Ti₂O₃(TeO₃) (P31m) / HSE / computed band gap 3.32 eV
AgAuTe (Cmcm) / HSE06 with spin-orbit coupling / HSE06 VBM valley splitting 0.000 meV